crystal	space group	system	method	remark	result
Co(0001) (clean surface)	-	ordered monolayer of the carboxylic acid C11H5F17O2 (R-COOH → RCOO* + ½ H2, R = 1H,1H,2H,2H-perfluorodecyl), molecular coverage 3.17 nm⁻², 1 per periodic cell	optB88-vdW on rev-vdW-DF2 geometries	not checked against measurements; uncertain by about 0.2 μB	adsorption-induced change in the spin magnetic moment of the ferromagnetic slab -0.1 μB per molecule
vitreous La2Si2O7	-	reaction Si-O + CH3OH → Si-OCH3 + H-O of one molecule with one Si-O bond, one reaction site chosen for a low transition state: 1.62 Å bond, attacked Si 4-fold coordinated by O, leaving O linked to 1 Si and 2 La, making angles of 85° and 125° with the bond	r²SCAN+rVV10	not checked against measurements; a learned potential made the glass; other bonds change too; the search is unsure in glasses with a metal	reactant complex energy with respect to the isolated molecule and the empty glass -1.10 eV
InSb (F-43m) with Ge on 3.12% of the In sites (4.5×10²⁰ cm⁻³)	-	periodic array of neutral dopants, at the undoped r2SCAN+rVV10 lattice, no spin-orbit coupling	HSE06 on r²SCAN geometries	not checked against measurements	number of free electrons donated by each dopant atom 1; calculated E_C − E_V of the undoped host 0.323 eV
reaction MoHCp(CO)3* → MoH(cyclo[CCHCHCHCH])(CO)3* + H* on Mo(110) precovered with 11.4 O per nm²	-	slab cell with a surface area of 1.75 nm²	rev-vdW-DF2	this method missed its lab check on clean surfaces' barriers; the layer has a lower arrangement that the search missed; the barrier may be far too high, as the path may not begin at the reactant's lowest pose	saddle-point energy with respect to the gaseous reactant -0.54 eV
Mg diffusion along the (10-12)[1-210] symmetric tilt grain boundary in hcp Ru	-	-	GGA-PBEsol	the same calculation in r2SCAN missed its lab check	migration energy of the Mg–vacancy pair on Ru sites along [1-210] 2.64 eV; migration energy of the Mg–vacancy pair on Ru sites along [10-1-1] 3.22 eV; Mg interstitial(cy) migration barrier along [1-210] 1.07 eV
reaction SiH3Cl* → SiH3* + Cl* on Co/Si-terminated CoSi(100) precovered with 8.5 Cl per nm²	-	slab cell with a surface area of 1.17 nm²	harmonic transition-state theory on rev-vdW-DF2	this method missed its lab check on clean surfaces' barriers; the saddle has no imaginary mode on a rigid slab; the layer rearranges into a higher form than its reference, and a lower one may exist	log₁₀ of the reaction probability per gas-surface collision at 300 °C, without blocking by the layer -31.1
the reaction HCO* → CH* + O* on Al-terminated D023-ZrAl3(110)	-	-	harmonic transition-state theory on RPBE//rev-vdW-DF2	-	log₁₀ of the forward rate constant k_f (s⁻¹) at 200 °C 10.5; log₁₀ of the forward rate constant k_f (s⁻¹) at 300 °C 11.0; log₁₀ of the forward rate constant k_f (s⁻¹) at 400 °C 11.3; log10 of the reverse rate constant in s⁻¹ at 300 °C, per site at unit coverages -6.1
4H-silicon carbide	-	pair made of a substitutional P impurity at the Si site and interstitial C, lowest-energy configuration for each charge state	r²SCAN	not checked against measurements	lowest principal elastic dipole moment at charge -1 and E_F = E_v (positive sign: defect expands the lattice) 1.3 eV; intermediate principal value of the elastic dipole tensor (positive = expansive) for charge state -1, Fermi level at the VBM 6.5 eV; maximum eigenvalue of the elastic dipole tensor P_ij for q = -1 and E_F = E_VBM (positive = expansive) 36.3 eV
H-covered Si(110) (one H on each first-layer Si) after incorporating 4.8 HF units per nm² of surface	-	recoil ejection of H from the surface, 1.25 nm² slab at 0 K, H launched along the outward normal from 0.05 Å below the top atom, 1 bond to substrate Si	PBEsol on r²SCAN geometries	the same calculation in r2SCAN missed its lab check on differences between elements' cohesive energies	energy to remove a neutral H atom to infinity without relaxation 3.85 eV
Al7BN8	No. 8	substitutional K impurity at the Al site, atomically ordered alloy, substitution at the 4b Wyckoff site, 4 neighbouring N atoms, average site–N distance 1.90 Å	DD-RSH-CAM	a lower state may be missing	ZPL position for electron capture by a center of charge -1 3.26 eV; Franck–Condon shift for electron capture at charge -1 0.93 eV; average phonon energy for electron capture in charge state -1 80 meV; lower limit of the Huang-Rhys parameter for electron capture at q = -1 11.7; classical barrier for nonradiative electron capture in the -1 charge state 1.45 eV; PL peak position for radiative electron capture by the -1 charge state 2.32 eV
the aqueous oxidation of the Si-Si bond of SiH-Si at a corner of a ten-atom cage cut from silicon and capped with H, as on a (111) face (a cluster model of silicon) by H2O2 with F⁻	-	3 further explicit waters, etchant at 1 mol/L, its parts already together, multistep oxidation	ωB97M-V/C-PCM//B3LYP-D4	this method missed its lab check	G(reactant complex) − G(separated reactants) at 25 °C 35.6 kJ/mol; free energy of TS1 with respect to the isolated reactants at 25 °C (Si–O formation with 2 H transfers) 76.9 kJ/mol; relative Gibbs energy of the intermediate (bond unbroken, 25 °C, separated reactants = 0) 65.9 kJ/mol; G_rel of TS2 (Si–O formation, Si–Si and O–O scission, 4 × H transfer, 25 °C, zero at isolated reactants) 100.2 kJ/mol; ΔG of the product complex vs. separated reactants (25 °C) -426.4 kJ/mol
bare GaN(10-10)	-	reacted H2O2 (split into HO2 (on Ga) and H (on N)), coverage 1.01 per nm²	r²SCAN on r²SCAN+rVV10 geometries	other products may be lower	vacuum level with the adsorbate relative to that of the adsorbate-free surface 0.13 eV
germanium	-	Co in an interstitial position, at the measured lattice, charge +1, spin 1, about Td symmetry, nucleus: Co with 10 Ge at 2.52 to 2.85 Å, part of the defect and with the most spin	HSE06	-	Voronoi atomic spin population ρ 1.886 electrons; PAW-sphere s spin population of the atom 0.012 electrons; p-orbital spin population in the atom's PAW sphere 0.010 electrons; d-projected spin magnetization within the atom's PAW sphere 1.858 electrons
titanium monosilicide	No. 62	substitutional Ta impurity at the Si site	r²SCAN	-	net Bader charge of tantalum -0.36 e; atomic magnetic moment of tantalum 0 μB; relaxation volume ΔV_rel 10.0 Å³; nearest Ta–Si separation 2.56 Å; nearest Ta–Ti separation 2.56 Å
beta-gallium(III) oxide	-	pair made of a substitutional Ca impurity at the Ga site and a substitutional F impurity at the O site, defect charge 0, 3-fold O site (O–Ga 1.84–1.94 Å) and 6-fold Ga site (Ga–O 1.94–2.07 Å)	r²SCAN	-	QTAIM charge of a single O atom 2.4 Å away from the defect centre -1.32 e; QTAIM charge of a single Ga atom 2.5 Å away from the defect centre 2.00 e; O Bader charge (mean of 2 atoms, 2.5 Å from defect centre) -1.33 e; QTAIM charge of a single Ga atom 2.6 Å away from the defect centre 1.93 e; QTAIM charge of a single O atom 2.7 Å away from the defect centre -1.32 e; QTAIM charge of a single O atom 2.8 Å away from the defect centre -1.29 e
an O vacancy with added H near the interface of amorphous La2O3 on amorphous SiO2	-	0.5 Å into the amorphous La2O3 from interface 1	HISS	one site in one model; includes a wider rearrangement of the stack; not checked against measurements	binding energy of H relative to a free H atom (positive if bound), charge state 0 before and after binding 1.74 eV; binding energy E_b referenced to an isolated H atom, positive for a bound state, for the Fermi level at the conduction band minimum of amorphous La2O3 3.52 eV